First-principles data

| formula | symmetry | case | method | E_vac − E_CBM [eV] |
|---|---|---|---|---|
| hexagonal trilithium nitride | P6/mmm, hexagonal | (101̄0) surface, 9.4 Å film | PBEsol | 1.9 |
| rhombohedral AlBAs₂ | R3m, rhombohedral | (112̄0) surface, 5.5 Å film | LDA | 4.0 |